compound & space group & case & theory & remark & result \\
\hline
clean GaAs(110) slab & - & surface Ga atom (bonded to 3 As, and to O of the adsorbate; 0.4 Å below the adsorbate-free surface's top heavy atom; one of 2 alike) beside intact adsorbed O3, θ = 0.74 nm⁻² & r2SCAN on r2SCAN+rVV10 geometries & at best metastable, as a reacted form is lower; a bond of the surface opens & Q_Bader of Ga (ground state) 0.87 e; Bader charge of Ga with the core hole (hole charge included) 0.82 e; range of initial-state Ga 2p3/2 core-level shifts among like atoms (max − min) 0.12 eV \\
stibnite (Sb₂S₃) & - & substitutional Mg impurity at the Sb site, 4c Wyckoff site, 6 S neighbors, mean distance 2.84 Å & hybrid DFT (HSE06) & - & dNN(Mg–S) at q = +1 2.47 Å; Mg displacement from the ideal lattice site, charge state +1 0.81 Å; dNN(Mg–S) at q = -1 2.47 Å; Mg displacement from the ideal lattice site, charge state -1 0.34 Å \\
Cl loss from Si₂Cl₆* to form SiCl₂SiCl₃* and Cl* on the Si-terminated (112) facet of tetragonal-phase MoSi₂ already carrying 16.9 Si adatoms per nm² & - & lateral cell area: 1.24 nm² & harmonic transition-state theory on r2SCAN+rVV10//rev-vdW-DF2 & the same calculation in rev-vdW-DF2 missed its lab check on clean surfaces' barriers; the layer has a lower arrangement that the search missed; the surface itself rearranges; counts from the reactant's rearranged layer; DFT didn't follow the whole path; may be too fast, as any rise to the separated fragments isn't counted & log10 of the reactive sticking coefficient at 300 °C -1.5 \\
amorphous Ga-Zn mixed oxide with a molar Ga-to-Zn ratio of 5:1 & - & O atom (neighbours Ga at 1.84 Å (which has 4 O), Ga at 1.89 Å (4 O), Ga at 1.96 Å (4 O); 1.68 Å from the defect) at an O vacancy holding two H (charge 0; as two H on metals; the missing O was bonded to 3 Ga; nearest metals Ga at 1.7 Å, Ga at 1.9 Å, Ga at 2.0 Å, Ga at 3.2 Å and Zn at 3.2 Å) & DFT (r2SCAN) & such values missed their lab check; a learned potential made the glass; includes a lasting rearrangement of the glass & ¹⁷O quadrupole coupling C_Q (eQV_zz/h) 7.15 MHz; electric-field-gradient (EFG) asymmetry η 0.39 \\
ordered Hf₀.₅Zr₀.₅O₂ & Pc & defect pair of a substitutional Sc impurity at the Hf site and a substitutional Y impurity at the Hf site, polar orthorhombic phase, Hf and Zr in alternate (001) planes, charge -1, spin 1/2, about C1 symmetry, nucleus: O with 2 Hf at 2.05 to 2.13 Å and 1 Zr at 2.17 Å, 4.96 Å from the atom with the most spin & r2SCAN on HSE06 geometries & this charge is never the stable one; in a test radical the isotropic part was over 25% off the all-electron value & ¹⁷O isotropic hyperfine coupling constant -6.37 MHz; ¹⁷O dipolar hyperfine coupling T (A∥ = a_iso + 2T) -6.42 MHz \\
gaseous HfI3 & - & name: hafnium triiodide & binary-encounter-Bethe (BEB) theory on G0W0 levels//ωB97X-D3(BJ) & not checked against measurements & kiz (Maxwellian, Te = 2 eV) 1.3e-15 m³/s; kiz (Maxwellian, Te = 3 eV) 8.8e-15 m³/s; kiz (Maxwellian, Te = 5 eV) 4.8e-14 m³/s; kiz (Maxwellian, Te = 10 eV) 2e-13 m³/s \\
H₃PO₄-mediated Ti–O bond scission in the TiO₂ model cluster Ti(OH)₃-OTi(OH)₃ in water & - & 4 additional explicit water molecules, 1 M etchant, pathway in which the metal first binds the incoming group & PBE0-D3(BJ)/SMD//B3LYP-D4 & this method missed its lab check; a lower path may exist; the metal has fewer neighbors than in many solids, so may react far more easily than its film; the metal may hold too few waters; ωB97M-V's barriers on metals are below measured ones; forms with a further bridge, which can be much lower, were left out & Gibbs energy of activation at 25 °C taken as the largest increase from the reactants or any preceding minimum 49.8 kJ mol⁻¹; log10(k_Eyring/s⁻¹) per bond at 25 °C with 1 mol/L etchant 4.1 \\
gaseous YMe2 & - & name: dimethylyttrium & binary-encounter-Bethe (BEB) theory on G0W0 levels//ωB97X-D3(BJ) & not checked against measurements & total cross section for ionization by electron impact at 50 eV 13.2 Å²; total cross section for ionization by electron impact at 70 eV 13.3 Å²; total cross section for ionization by electron impact at 100 eV 12.4 Å²; total cross section for ionization by electron impact at 200 eV 9.36 Å²; total cross section for ionization by electron impact at 500 eV 5.30 Å²; total cross section for ionization by electron impact at 1000 eV 3.17 Å² \\
interstitial H near the interface of SiO2 on the polar faces of GaN & - & 1.8 Å into the amorphous SiO2 from interface 1, the Ga face, (0001), of GaN against SiO2, bonded to 1 O at charge +1, bonded to 1 Si at charge -1 & DFT (r2SCAN) & one site in one model; shallow levels aren't counted; includes a wider rearrangement of the stack; its depth differs with its charge & stable charge state at the VBM of GaN 1 e; q (EF at GaN CBM) -1 e \\
amorphous In-Zn oxide (In:Zn = 5:1) & - & O atom (bonded to 3 In; 2.71 Å from the defect) at an O vacancy with one H 2.1 Å away (charge -1; as H on metal; the missing O was bonded to 3 In; the metals nearest to the vacant site are In at 1.7 Å, In at 1.8 Å, In at 2.2 Å, In at 3.6 Å and In at 3.9 Å) & DFT (r2SCAN) & not checked against measurements; a learned potential made the glass; the structure isn't a minimum in HSE06; metals trap two of the electrons, and in HSE06 such forms are almost never as stable as charge +1; without the cell's charged background, about 0.2 eV higher per unit of positive charge; with the core hole its sign may differ & initial-state ΔBE(O 1s) vs. the O mean in the defect-free film -0.19 eV; defect-induced initial-state shift in the O 1s binding energy of the same atom 0.24 eV \\
the reaction Rh(C2H4)2(acac)* → Rh(CH3C(O)CHC(CH2)O)(C2H4)2* + H* on Rh(211) precovered with 11.2 H per nm² & - & 1.78 nm² cell, acac: acetylacetonate & harmonic transition-state theory on r2SCAN+rVV10//rev-vdW-DF2 & the same calculation in rev-vdW-DF2 missed its lab check on clean surfaces' barriers; any barrier to entering the layer is left out; the slab's lower magnetic state isn't used; may be too fast, as any rise to the separated fragments isn't counted & log10 of the reactive sticking probability at 300 °C, assuming no blocking by the layer 0.0 \\
the gas-phase ligand exchange RuF5 + SiCl4 → RuClF4 + SiCl3F & - & - & transition-state theory with Eckart tunneling on PW6B95-D3(BJ)//ωB97X-D3(BJ) & not checked against measurements; overstated, as the saddle lies below the reactants & base-10 logarithm of the limiting high-pressure rate constant k∞ in cm³ molecule⁻¹ s⁻¹ at 100 °C -10.6; base-10 logarithm of the limiting high-pressure rate constant k∞ in cm³ molecule⁻¹ s⁻¹ at 200 °C -11.5; base-10 logarithm of the limiting high-pressure rate constant k∞ in cm³ molecule⁻¹ s⁻¹ at 300 °C -12.1; base-10 logarithm of the limiting high-pressure rate constant k∞ in cm³ molecule⁻¹ s⁻¹ at 400 °C -12.5 \\
Si₃N₄ on polar GaN surfaces & - & Si atom (bonded to 4 N at 1.70 to 1.87 Å; 3.1 Å from the defect's centre; 2.3 Å into the amorphous Si3N4 from the interface at the Ga face (0001) of GaN) at an N dangling bond (backed by two Si) (charge +1; 3.6 Å into the amorphous Si3N4 from the interface at the Ga face (0001) of GaN) in a stack & r2SCAN ΔSCF on HSE06 geometries & atoms' shifts narrowly missed their lab check; one small model of the interface; the frozen core made Si's shifts 12% too large in test molecules & XPS binding-energy shift of Si 2p from the same atom's defect-free value 0.38 eV \\
Cl adatom on Si-terminated IrSi(011) (b < a < c setting) with 2.5 CH₂CHCH₂ nm⁻² preadsorbed & - & lateral cell area: 1.57 nm² & rev-vdW-DF2 & this method missed its lab check on clean surfaces & adsorption energy ΔE_ads (exothermic negative) -3.22 eV; adsorption energy penalty vs. the clean surface (positive = weaker binding) 0.42 eV \\
cleavage of CH₃CH₂I* into C₂H₅* and I* on the (0001) face of ruthenium predosed with 1.9 chd per square nanometre & - & 1.59 nm² cell, chd: 1,3-cyclohexadiene & RPBE//rev-vdW-DF2 & further bonds break past the saddle & activation barrier relative to the adsorbed reactant 0.20 eV; reverse activation barrier from the separately adsorbed products 1.38 eV \\
aq. reaction producing ZnF(OH)(H₂O)₂ + SeH₂ from HF + Zn(OH)(SeH)(H₂O)₂ & - & undissociated solutes at 1 mol L⁻¹ in pure water, no explicit solvent molecules & DLPNO-CCSD(T)/CBS//B3LYP-D4 plus ωB97M-V/SMD solvation & checked against only a few measurements; the continuum hydrates HF too weakly & reaction Gibbs energy ΔrG at 25 °C 12.4 kJ mol⁻¹ \\